vdW-DF-cx predicts that monoclinic Ba₂C₂Br [C2/c, #15] has an enthalpy of formation of -0.91 eV/atom.
DFT (r2SCAN) gives cubic In₄Pt₁₆Ce₃La [P-43m, #215] an enthalpy of formation of -0.88 eV/atom.
MACE-MPA-0 (machine-learned potential) predicts that monoclinic Ir₂CoMn₃Si₆ [C2/m, #12] has an enthalpy of formation of -0.42 eV/atom.
PET-OMat-S (machine-learned potential) gives orthorhombic Ni₇Pd₃Fe₂ [Cmmm, #65] an enthalpy of formation of -0.02 eV/atom.
DFT (PBEsol) gives tetragonal Lu₂Sr₂BaO₅Te [I4mm, #107] an enthalpy of formation of -2.96 eV/atom.
hybrid DFT (HSE06) predicts that tetragonal Ni₂Ru₄ScHf₅ [I4/mmm, #139] has an enthalpy of formation of -0.77 eV/atom.
r²SCAN+rVV10 gives orthorhombic Zn₃Pt₂Pd₂Mn [Pmmm, #47] an enthalpy of formation of -0.62 eV/atom.
hybrid DFT (HSE06) gives monoclinic ordered Hf₀.₇₅Zr₀.₂₅IrNi [Cm, #8] an enthalpy of formation of -0.70 eV/atom.
MACE-MPA-0 (machine-learned potential) predicts that Pd5Ni4 [Immm] has an enthalpy of formation of 0.03 eV/atom.
DFT (LDA) gives PbZnSeTe [P3m1] (remark: doubtful: it includes the strain energy of another functional's geometry) an enthalpy of formation of -0.23 eV/atom.
hybrid DFT (HSE06) predicts that tetragonal BiSbV₂O₈ [I-4, #82] has an enthalpy of formation of -1.88 eV/atom.
BEEF-vdW predicts that sigma-Ni₂P₂O₇ (remark: not the ground state; doubtful: it includes the strain energy of another functional's geometry) has an enthalpy of formation of -1.69 eV/atom.
rVV10 predicts that monoclinic ReZrSe₄ [C2/m, #12] has an enthalpy of formation of -0.68 eV/atom.
DFT (PBEsol) predicts that monoclinic Lu₄Te₃S₃O [C2, #5] has an enthalpy of formation of -1.80 eV/atom.
MACE-MPA-0 (machine-learned potential) gives orthorhombic Cu₆AsPS₄Se₄ [Amm2, #38] an enthalpy of formation of -0.19 eV/atom.
DFT (PBEsol) gives monoclinic Bi₅PbSnBa₄ [Pm, #6] an enthalpy of formation of -0.69 eV/atom.
PET-OMat-S (machine-learned potential) predicts that Mg3La [P63/mmc] has an enthalpy of formation of -0.09 eV/atom. Experiment gives Mg3La (DO3, Fm-3m) a formation enthalpy of -51.7 kJ/mol.
MS-B86bl predicts that triclinic Al₈Ga₂V [P-1, #2] (remark: doubtful: it includes the strain energy of another functional's geometry) has an enthalpy of formation of -0.07 eV/atom.
DFT (PBEsol) predicts that orthorhombic Cs₄F₃Br [Pmmm, #47] has an enthalpy of formation of -2.39 eV/atom.
PET-MAD-S 1.6 (machine-learned potential) predicts that hexagonal Sn₂Ga₃PtCa₃ [P-62m, #189] has an enthalpy of formation of -0.69 eV/atom.
DFT (r2SCAN) gives trigonal Al₂Ga₃Y [P-3m1, #164] an enthalpy of formation of -0.34 eV/atom.
DFT (r2SCAN) gives trigonal BiCuAuIn [P3m1, #156] an enthalpy of formation of -0.07 eV/atom.
DFT (PBEsol) gives monoclinic ordered Ba₀.₂₅Sr₀.₇₅PtIn₂ [Cm, #8] an enthalpy of formation of -0.68 eV/atom.
hybrid DFT (HSE06) gives orthorhombic BiSnAu₃Sb [Cmcm, #63] an enthalpy of formation of 0.00 eV/atom.